Calculated properties

rev-vdW-DF2//r²SCAN+rVV10 predicts that the reaction HfCp(NMe2)3 → C11H22HfN3* + H* (by C-H scission; HfCp(NMe2)3 = (cyclopentadienyl)tris(dimethylamido)hafnium) at a full inhibitor layer of ethanethiol (bound by EtSH → C2H5S* + ½ H2; 6.1 per nm²) on W (110), bare (A = 1.48 nm² per cell) (remark: not checked against measurements; an unconfirmed saddle) has a saddle-point energy relative to the isolated reactants of 2.56 eV, a transition-state energy relative to the adsorbed state of 2.88 eV and a change in transition-state energy on inhibition, inhibited minus uninhibited, most favourable site on each surface of 5.23 eV.

DFT (r2SCAN) predicts that Si in the Σ5 (001) twist grain boundary of FCC Rh (replacing Rh at the most compressed boundary site, coverage of one solute atom per 0.72 nm²) (remark: this method missed its lab check) has an energy change on moving the solute from a substitutional site in bulk Rh to the segregation site of -0.06 eV.

TASK predicts that an O vacancy near the Al₂O₃/4H-SiC(0001) interface (4H-SiC(0001)/a-Al₂O₃, Si face, interface 1, 4.8 Å into a-Al₂O₃, site coordinated by 4 Al) (remark: one site in one model; a metastable level in HSE06; a lower structure may be missing; the same calculation in HSE06 missed its lab check) has an ε(+2/+1) − E_VBM, 4H-SiC of 1.57 eV.

LAK on r²SCAN geometries gives an O atom (bonded to 2 In and 1 Zn; 3.73 Å from the defect) at interstitial H (charge -1; as a hydroxyl; nearest metals Zn at 2.3 Å, Zn at 2.6 Å, Zn at 2.6 Å, In at 2.7 Å and Zn at 2.9 Å) in non-crystalline InGaZnO₄ formed by cooling at 3 kelvin per picosecond (remark: such values missed their lab check; a learned potential made the glass; metals trap two of the electrons, and in HSE06 such forms are almost never as stable as charge +1; includes a lasting rearrangement of the glass) a ¹⁷O NMR quadrupolar coupling parameter C_Q of 4.36 MHz.